Calculated properties

With PET-OMat-S (machine-learned potential), we obtain for Mn5Si [Cmmm] (at 8 GPa) a lowest optical phonon at the zone centre (negative if imaginary) of 157.9 cm⁻¹.